Calculated properties

According to r2SCAN, Ni2Au8Zn (space group C2/m) has a sizes of spin moments (with spin-orbit coupling, Ni) of 0.24 μB.